Computed values

transition-state theory on optB88-vdW//r2SCAN+rVV10 predicts that bis(ethylcyclopentadienyl)ruthenium adsorbed on a full inhibitor layer of acetylacetone (enol) (bound by Hacac + OH* → C5H7O2* + H2O; 2.5 per nm²) on non-crystalline RuO2 skin on Ru(0001) carrying 3.8 OH groups per nm² (native oxide of ruthenium, modelled) (1.57 nm² cell) (remark: not checked against measurements; its electronic state is in doubt; one patch of a glass that a learned potential made; with estimated vibrations) has an E_a(molecular desorption, 250 °C) in the Arrhenius rate law of 1.50 eV, a log10(k_des/s⁻¹) for molecular desorption at 150 °C of 0.4, a log10(k_des/s⁻¹) for molecular desorption at 250 °C of 3.8 and a log10(k_des/s⁻¹) for molecular desorption at 350 °C of 6.1.